According to DFT-r2SCAN, the Hf<sub>Al</sub>–H<sub>i</sub> pair in alpha-Al<sub>2</sub>O<sub>3</sub> (net spin moment: 0 μB for charge 0, 1 μB for charge -1) (remark: such values missed their lab check) has a relaxation energy (charge 0, from the geometry of charge -1) of 1.18 eV, a Huang Rhys factor (charge 0, from the geometry of charge -1) of 16, an effective phonon energy (charge 0, along the 0/-1 configuration coordinate) of 65 meV, an effective phonon energy (charge -1, along the 0/-1 configuration coordinate) of 62 meV and an emission width at 0 K (hole capture at charge -1) of 0.73 eV.

According to PBEsol on HSE06 geometries, Mo<sub>In</sub> in bixbyite In<sub>2</sub>O<sub>3</sub> (charge +1, spin 1, on the In site with 6 O at a mean 2.19 Å, about C2 symmetry, nucleus: O with 1 Mo at 2.01 Å and 3 In at 2.24 to 2.30 Å, 2.01 Å from the atom with the most spin, mean of 2 alike) (remark: the sign means little, as η is near 1) has a quadrupole coupling eQVzz/h of ¹⁷O of 2.56 MHz.

According to RPBE at r2SCAN's lattice, the O<sub>As</sub>–V<sub>Ga</sub> pair in zinc-blende AsGa (defect charge -2, point group C3v) (remark: the cell may be too small) has a mean distance from O to 3 Ga neighbours (for the defect's O, 64-site cell, one k-point) of 2.028 Å.

According to DFT-HSE06, Au<sub>Si</sub> in 3C-CSi (3C polytype, charge +2, spin 1/2, about C3v symmetry, nucleus: C with 3 Si at 1.88 Å and 1 Au at 2.10 Å, with the most spin) has a principal ¹³C hyperfine value (smallest in size) of 1.90 MHz, a principal ¹³C hyperfine value (middle in size) of 1.90 MHz, a principal ¹³C hyperfine value (largest in size) of 111 MHz and a core-polarization part of the isotropic ¹³C hyperfine coupling of -42.4 MHz.

According to HSE06 on r2SCAN geometries, an O atom (bonded to 2 In and 2 Zn; 2.82 Å from the defect) at interstitial H (charge -1; as H on metal; nearest metals Zn at 1.7 Å, Zn at 1.8 Å, Zn at 2.8 Å, Zn at 3.1 Å and In at 3.5 Å) in amorphous In-Zn oxide (In:Zn = 1:1) (remark: such values missed their lab check; a learned potential made the glass; usually not the lowest form at this charge) has a quadrupole coupling C_Q of ¹⁷O of 3.05 MHz.

According to rev-vdW-DF2 on r2SCAN+rVV10 geometries, one CH4 molecule on free-standing monolayer h-BN with a 13-atom hole (the three rings about one B) whose 9 rim atoms each carry one H (remark: r2SCAN+rVV10 missed its lab check on the few such cases measured; partly strain, at r2SCAN+rVV10's lattice constant; only a gas that has settled in a well meets a barrier) has an energy relative to the free gas (at the transition state for passing through) of -0.12 eV.

According to RPBE//r2SCAN+rVV10, the reaction Sn* + 4 F* + NH3(g) → Sn vacancy + SnF3(NH2)(g) + HF(g) at a top Sn atom (originally bonded to 6 F) on (001) SnF<sub>4</sub> (surface area of 1.65 nm² per cell) (remark: r2SCAN+rVV10 missed its lab check on which materials etch) has an overall reaction energy per atom removed of 1.79 eV.

At the r2SCAN+rVV10 level, the etch step I(g) → I (on its neighbour Si), with the surface's Si-Si (the named bond) parted, and Si-H formed (the first reaction of I• near the Si-Si dimer bond of (*Si)2(*SiH)SiI) on Si(100)-(2×1), with one H on each dimer atom (1.18 nm² cell) (remark: the etchant has already bound at the start; the saddle may be that of another motion; without the halogen atom's spin-orbit coupling) shows a zero-point correction to the transition-state energy (relative to the separated reactants) of -0.01 eV.